First-principles data

Task: estimate the WC result for F6GaNaSn [P312].
Answer: calculated largest spacing between adjacent energy levels near the Fermi level 3.806 eV and calculated E_LUMO − E_HOMO 3.806 eV